First-principles data

When the (1 0 0) orthorhombic Au2InSn surface (Pmmn, no. 59) (4.2 Å slab) is calculated with PET-OMAD-S (machine-learned potential), the γ_surf is 0.71 J m⁻².

We ran DFT (LDA) on tetragonal Mn5Fe2Ni3 (P4/mmm, no. 123) and found that its net magnetic moment μ is 1.85 μB per atom.

When P on the N site (site 2 of 3) in monoclinic Cr3N2 (C2/m, no. 12) (1 out of 18) is calculated with DFT-r2SCAN (remark: doubtful), the spin polarization near the Fermi level is 8.46 %, the net spin magnetisation per cell is 20.69 Bohr magnetons and the largest atomic spin magnetic moment is 2.420 Bohr magnetons.

When Ru on the Si site in orthorhombic SiSe2 (1 out of 12) is calculated with r2SCAN+D3(BJ), the unit-cell parameter a is 5.848 Å, the b-axis lattice constant is 9.764 Å, the length of lattice vector c is 5.909 Å, the mean dopant-site bond length (CN = 4) is 2.357 Å and the relative variation of the volume per atom is 0.301 %.

When the (1 1 0) tetragonal BaSr3Zn2 surface (P4mm, no. 99) (11.1 Å slab) is calculated with DFT-HSE06, the calculated energy gap is 0.00 eV.

We ran r2SCAN+SOC on a neutral Sc-on-Rh antisite defect (4-fold site) in tetragonal Sc2Rh5CuB2 (P4/mbm, no. 127) (40-atom simulation cell, with respect to the elemental phases) and found that its defect formation energy is 1.75 eV.

We ran DFT-HSE06 on the (1 0 0) orthorhombic Y2CuSe surface (Cmcm, no. 63) (15.4 Å slab) and found that its vacuum work function is 2.87 eV.

We ran MS-PBEl on Sn on the Mg site in tetragonal MgZrRuRh (P4mm, no. 99) (1 out of 8) (remark: doubtful: it includes the strain energy of another functional's geometry) and found that its substitution energy is -1.14 eV.